Computed values

Compound, Symmetry, Theory, Single-crystal elastic constant C44 [GPa], Poisson's ratio (Voigt–Reuss–Hill average), Longitudinal wave velocity of the polycrystalline aggregate [km s⁻¹], Polycrystalline transverse sound velocity [km s⁻¹], Elastic-constant Debye temperature TD [K]
Cs2SnCl4Br2, I4/mmm, PET-MAD-S 1.6 (machine-learned potential), 8.22, 0.273, 2.285, 1.276, 131.3
VW2Si2, P4/mbm, SevenNet-0 (machine-learned potential), 66.86, 0.389, 4.684, 1.994, 276.6
CuRbSe, P-6m2, SevenNet-l3i5 (machine-learned potential), 10.78, 0.279, 3.549, 1.964, 216.8
Zr2CSn, R-3m, MACE-MPA-0 (machine-learned potential), 53.69, 0.264, 5.467, 3.095, 390.7